Within DFT-PBEsol, ZrCu₂Ga [Fm3̄m] is found to have a bulk modulus K of 144 GPa.
L12 Pt₃Al was studied in PET-MAD-S 1.6 (machine-learned potential), where its average volume per atom equals 14.8 Å³/atom.
Within MS-PBEl, AlPS₄ [P222] (remark: doubtful: it includes the strain energy of another functional's geometry) is found to have an E − E(I4̄) of -34.07 meV/atom.
RbClF₂ [R3̄m] was studied in SevenNet-l3i5 (machine-learned potential) (remark: doubtful: it relaxed to a cell whose proportions differ from the given one's by over 8%), where its Hill shear modulus equals 2.91 GPa, its Young's modulus (Voigt–Reuss–Hill average) equals 8.04 GPa, its elastic stiffness c11 equals 28.27 GPa, its elastic stiffness c12 equals 10.15 GPa, its elastic stiffness c13 equals 9.66 GPa and its elastic stiffness c33 equals 9.07 GPa.
WMoRu₂ [Pmmm] (on the lattice of WMoPt2) was studied in DFT (LDA), where its DOS near E_F (about ±0.2 eV) equals 1.192 states/eV per atom and its average band velocity magnitude at E_F equals 4.447 10⁵ m/s.
Hf₂Si [I4/mcm] (+1% uniaxial strain along [110]) was studied in PET-MAD-S 1.6 (machine-learned potential), where its wavenumber of the lowest-lying optical phonon at the Brillouin zone centre (negative if imaginary) equals 103.8 cm⁻¹.
Within r2SCAN+D4, In3AlAs4 [Amm2] (on the lattice of In3AlP4) is found to have a calculated energy band gap of 1.16 eV.
BaCuAgSnS₃Se [P1] was studied in DFT-r2SCAN, where its CBM effective mass equals 0.33 m0.
Within DFT-r2SCAN, YZrIr₂Al [F222] is found to have a unit cell dimension a of 5.833 Å, a b-axis lattice constant of 5.836 Å, a c-axis lattice parameter of 11.68 Å, a density ρ of 9.882 g/cc, an average nearest-neighbor distance of 2.723 Å and an average nearest-neighbor distance around Al (CN = 8) of 2.773 Å.
HfZrPtSe6 [P3m1] (-0.5% biaxial strain in the (0001) plane) was studied in rVV10, where its DOS near E_F (about ±0.2 eV) equals 0.096 states/eV per atom, its E(ε) − E(0) equals 0.529 meV/atom and its average in-plane stress (σ_xx + σ_yy)/2 (tensile > 0) equals -0.697 GPa.
Within DFT-r2SCAN, Ga₂AlAs₃ [P3m1] (at 4 GPa) (remark: without LO-TO splitting) is found to have a maximum zone-center phonon frequency (no LO-TO splitting) of 391 cm⁻¹.
Ag₂NbAsO₆ [P1̄] was studied in AM05, where its calculated direct gap E_g,dir equals 1.950 eV.
Within DFT-PBEsol, rock-salt MnSe (remark: not the ground state) is found to have a DOS near E_F (about ±0.2 eV) of 0.609 states/eV per atom, an average band velocity magnitude at E_F of 5.540 10⁵ m/s, an electron spin polarization in an energy window around E_F of -25.08 % and a largest on-site spin moment of 3.961 μ_B.
ReNCl₄ [I4] was studied in r2SCAN+rVV10, where its calculated energy band gap equals 1.15 eV.
InGaAl₃P₅ [Imm2] was studied in r2SCAN+SOC, where its average volume per atom equals 21.4 Å³/atom.
GaAlBN₃ [Imm2] was studied in MN15-L, where its hole effective mass (harmonic mean over directions) equals 0.626 m0.